Calculated properties

cubic Cs1 F1 (No. 225), temperature: 300
functional: PET-MAD, anharmonic (SCPH) (on a structure that the potential relaxed and DFT didn't)
lowest static mode wavenumber in the superlattice at room temperature from SCPH using a machine-learned force field: 24 cm⁻¹
SCPH static frequency of the lowest cell-doubling phonon at room temperature with an MLIP: 38 cm⁻¹
static ω(Γ) of the lowest optical mode, if IR-active, at room temperature (SCPH, MLIP): 114 cm⁻¹
lattice anharmonicity σ from SCPH calculations at room temperature with a machine-learned force field: 0.41
vibrational free energy at room temperature from SCPH with a machine-learned potential: -63.2 meV atom⁻¹
minimum T with no imaginary phonon modes (SCPH + MLIP): 0.0 K

rhombohedral H1 Mo2 N1 (No. 166), temperature: 300
functional: PET-OMAD, anharmonic (SCPH), on a structure that the potential relaxed and DFT didn't
lowest static mode wavenumber in the superlattice at room temperature from SCPH using a machine-learned force field: 135 cm⁻¹
SCPH static frequency of the lowest cell-doubling phonon at room temperature with an MLIP: 135 cm⁻¹
lattice anharmonicity σ from SCPH calculations at room temperature with a machine-learned force field: 0.27
vibrational free energy at room temperature from SCPH with a machine-learned potential: 71.0 meV atom⁻¹
minimum T with no imaginary phonon modes (SCPH + MLIP): 0.0 K